Computed values

Task: estimate the r2SCAN+rVV10 result for a two-dimensional structure of PbO in P4/nmm (1 layer).
Answer: E_vac − E_VBM 4.97 eV

Task: estimate the HSE06@PBE result for Al6SbAs5(10-10) in P31m (18.3 Å film).
Answer: E_vac − E_VBM 5.50 eV

Q: What does r²SCAN give for wurtzite InSb(10-10) (15.9 Å film)?
A: The E_vac − E_VBM is 4.70 eV.
Measurements on InSb (F-43m) find an ionisation energy of 4.77 eV (photothreshold).

Task: estimate the RPBE result for a two-dimensional structure of ordered Sc2S1.5Se1.5.
Answer: E_vac − E_VBM 6.44 eV

Q: What does PBE0@PBE give for MgGeO3 ilmenite(10-11) (8.2 Å film)?
A: The E_vac − E_VBM is 7.63 eV.

Q: What does HSE06@PBE give for a sheet of InGaSSe in R3m (4 layers) (remark: doubtful)?
A: The E_vac − E_VBM is 6.51 eV.

Task: estimate the SCAN result for NaSbSeTe(11-20) in R3m (4.2 Å film).
Answer: E_vac − E_VBM 4.66 eV

Q: What does PBE+D4 give for a sheet of β-InSe in P63/mmc (2 layers)?
A: The E_vac − E_VBM is 5.77 eV.

Q: What does r²SCAN give for the (0001) surface of α-quartz SiO2 in P3221 (9.1 Å film)?
A: The E_vac − E_VBM is 8.74 eV.
When SiO2 (amorphous) is measured, the ionisation energy is 9.4 eV.

Task: estimate the optB88-vdW result for a two-dimensional structure of Pb3SO6 in P21/m (1 layer).
Answer: E_vac − E_VBM 6.07 eV

Task: estimate the HSE06@PBE result for a two-dimensional structure of GaSe.
Answer: E_vac − E_VBM 6.32 eV

Task: estimate the HSE06@PBE result for the (100) surface of perovskite BaZrS3 in Pnma (3.5 Å film).
Answer: E_vac − E_VBM 5.41 eV